Simulation summary

InGa3AsBi3 (space group Amm2) by DFT (r2SCAN) => lattice parameter a 4.443 Å, lattice parameter b 8.871 Å, c 12.61 Å, ρ 6.853 g/cm^3, average nearest-neighbor distance 2.631 Å, average distance from As to its 4 nearest neighbors 2.603 Å
AuInSn (space group Cm) by DFT (r2SCAN) => lattice parameter a 8.120 Å, lattice parameter b 4.688 Å, c 15.63 Å
TaWS3Se (space group P1), Bi substituting for Ta (next to 6 S), 1 in 4 by r2SCAN+D3(BJ) => lattice parameter a 3.343 Å, lattice parameter b 5.852 Å, c 12.82 Å, average of the 6 shortest interatomic distances from the doping site 2.658 Å, change in cell volume per atom 4.596 %
Sc3RhPt3 (space group R-3) by DFT (r2SCAN) => lattice parameter a 12.23 Å, c 5.557 Å